Calculated properties

trigonal Al$_3$Y$_9$N$_2$ in P-3m1, neutral Al$_{\mathrm{N}}$, 28-atom cell | HISS | N(E) within ~0.4 eV of E$_F$: 0.561 states/eV per atom
orthorhombic Bi$_4$Se$_3$O$_4$ in Amm2 | vdW-DF3-opt2 | computed widest DOS gap near the Fermi level E$_F$: 0.571 eV | computed HOMO-LUMO gap: 0.571 eV
wolframite NbInO$_4$, Se$_{\mathrm{In}}$, 1 in 4 | AK13 | total spin magnetic moment of the cell: 1.001 Bohr magnetons | largest on-site spin moment: 0.545 Bohr magnetons
trigonal InBaLiCl$_6$ in P312, (11-20) slab, 6.6 Å film | BEEF-vdW (remark: doubtful: it includes the strain energy of another functional's geometry) | surface formation energy: 0.20 J/m²
rhombohedral Cu$_3$Sr in R-3m | r2SCAN+D3(BJ) | computed band gap E$_g$: 0.00 eV
PtAg in P-3m1, (10-11) surface, 9.3 Å film | r2SCAN+SOC (remark: doubtful: it includes the strain energy of another functional's geometry) | surface formation energy: 1.53 J/m²
tetragonal In$_2$Se$_5$ in I4/m | PET-MAD-S 1.6 (machine-learned potential) | compression modulus: 21 GPa
BiSbTe2Se, sheet | DFT (r2SCAN) | E$_{vac}$ − E$_{VBM}$: 5.49 eV
tetragonal Zn$_3$Ca$_2$ in P4/mbm, (100) slab, 14.1 Å film | OFR2 | workfunction: 2.68 eV
Pm2O3 in P-3m1, neutral O interstitial, 30-atom cell, Pm-rich | SevenNet-l3i5 (machine-learned potential) | energy of formation: 7.07 eV
trigonal Cu$_2$AgCo$_3$ in P3m1, (11-20) slab, 7.7 Å film | hybrid DFT (HSE06) | N(E) within ~0.2 eV of E$_F$: 0.252 states/eV per atom | spin polarization near E$_F$: -3.42 %
monoclinic La$_3$NPBi in P2$_1$/m, (010) slab, 8.6 Å film | vdW-DF-cx | conduction band minimum below the vacuum level: 2.03 eV
tetragonal Cu$_2$LuSi$_2$ in I4/mmm, (100) slab, 5.8 Å film | rev-vdW-DF2 (remark: doubtful: it includes the strain energy of another functional's geometry) | surface formation energy: 1.85 J/m²
tetragonal ZnHgMg$_2$Se$_4$ in I-42m, Cu$_{\mathrm{Mg}}$, 1 in 8 | M08-SO | computed widest DOS gap near the Fermi level E$_F$: 1.379 eV | computed HOMO-LUMO gap: 0.000 eV | total spin magnetic moment of the cell: 1 Bohr magnetons | largest on-site spin moment: 0.185 Bohr magnetons
trigonal AlSiS$_3$ in P-31m | PET-OMAD-S+D3(BJ) (machine-learned potential) | V/N: 18.2 A^3/atom
Ca3Pd4Sn2 in C2/m, (010) surface, 6.8 Å film | DFT (PBEsol) | workfunction: 3.73 eV